We ran DFT-PBEsol on ordered In$_{0.4}$Al$_{0.6}$P in R3m, No. 160 (fixed Ga$_2$Al$_3$P$_5$ cell) and found that its average electron effective mass is 0.33 m0.
When ZrSi4C5 in P3m1 is calculated with HLE17, the average electron effective mass is 0.62 m0.
When beta-KrF2 in P42/mnm is calculated with r²SCAN+D3(BJ) (remark: doubtful), the average electron effective mass is 1.11 m0.
When WMo$_2$S$_2$Se$_4$ in Cm, No. 8 is calculated with MS-B86bl (remark: doubtful), the average electron effective mass is 0.61 m0.